- tetragonal KCu3O4 (space group P4/mmm): DFT-r2SCAN net spin moment 0.00 μB/atom
- tetragonal Sr4LaBiTe4 (space group I4/m): r2SCAN+rVV10 average volume per atom 37.0 A^3/atom
- tetragonal Cu2NiAl(111) surface (space group P4/mmm), no spin: DFT-r2SCAN work function 4.86 eV
- tetragonal Sr5Ti2O9 (space group I4/mmm): r2SCAN+U net spin moment 0.00 μB/atom
- monoclinic TlNdP2S7(100) surface (space group P2_1/c): r2SCAN+rVV10 specific surface energy 0.23 J/m2
- triclinic La4Si4O13(100) surface (space group P-1): DFT-r2SCAN IP 4.12 eV
- NaLaMgTeO6 (space group Pc): DFT-r2SCAN calculated E_gap 3.79 eV
- orthorhombic BaTiTeO6 (space group Pnma): DFT-r2SCAN average volume per atom 13.1 A^3/atom
- tetragonal Cs2Ru8Ir4Al7Ge3Si2 (space group I4/mmm): r2SCAN+rVV10 bulk elastic modulus 71 GPa
- tetragonal Sr3Zn2Sc2As2O5(101) surface (space group I4/mmm): DFT-r2SCAN specific surface energy 0.95 J/m2
- orthorhombic Li2SiTeSe2 (space group Cmc2_1): an optimally tuned hybrid (PBE-based) optimally tuned short-range exact-exchange fraction 35.3 %, spread of the Wannier function used for tuning 2.55 Å²
- ScW3B4 (space group Amm2), (100) surface: DFT-PBEsol specific surface energy 3.05 J/m2
- Sc3N2H3 (space group R-3m): DFT-HSE06 calculated E_gap 0.00 eV
- rhombohedral CaC2 (space group R-3m): r2SCAN+rVV10 net spin moment 0.00 μB/atom
- monoclinic K4Ba8SbAs3O4 (space group Pm): r2SCAN+rVV10 average volume per atom 29.1 A^3/atom
- trigonal ZrTaBe2Si2 (space group P-3m1): DFT-r2SCAN D_calc 7.08 g/cm3, energy relative to competing phases 78 meV/atom, atomization energy per atom 5.64 eV/atom, DOS at the Fermi level 0.27 per eV per atom
- trigonal Ti3CdB5 (space group P-3m1): DFT-r2SCAN average volume per atom 10.3 A^3/atom
- hexagonal NaB3C2N2 (space group P-6): DFT-r2SCAN formation energy -0.76 eV/atom
- SrLaV2O6 (space group Fm-3m): DFT-r2SCAN D_calc 6.09 g/cm3, energy relative to competing phases 7 meV/atom, atomization energy per atom 6.38 eV/atom, DOS at the Fermi level 0.31 per eV per atom
- triclinic YAg8Mn7F48 (space group P1): r2SCAN+U (remark: the magnetic order is undecided) net spin moment 0.19 μB/atom
- hexagonal MoTe2 (space group P-62c): r2SCAN+D4 net spin moment 0.00 μB/atom
- HfCu2Si2 (space group Cmcm): DFT-r2SCAN net spin moment 0.00 μB/atom
- AlSiCN (space group Pmm2): DFT-r2SCAN formation energy -0.94 eV/atom
- trigonal LiZr2N3 (space group P-3m1): r2SCANh average volume per atom 11.8 A^3/atom
- monoclinic Hf6N5 (space group C2/m): DFT-r2SCAN net spin moment 0.00 μB/atom
- orthorhombic Fe2Cr3O12(100) surface (space group Pbcn): r2SCAN+U+rVV10 IP 8.17 eV
- orthorhombic GaAlSe3 (space group Pnma): r2SCAN+rVV10 average volume per atom 23.9 A^3/atom
- Ti3SnO (space group Cmcm), (131) surface: DFT-r2SCAN specific surface energy 1.44 J/m2
- rhombohedral CaHf(BO3)2 (space group R-3): DFT-r2SCAN D_calc 4.97 g/cm3, energy relative to competing phases -2 meV/atom, atomization energy per atom 6.98 eV/atom
- orthorhombic Ni2VPb (space group Pmm2): DFT-r2SCAN formation energy -0.03 eV/atom
- Sr16Bi8Sc6InRhO48 (space group P-1): r2SCANh calculated band gap with SOC 1.98 eV, D_calc 6.58 g/cm3, energy relative to competing phases 4 meV/atom
- Zr2Fe3Ni (space group P1), (110) surface: DFT-r2SCAN specific surface energy 2.33 J/m2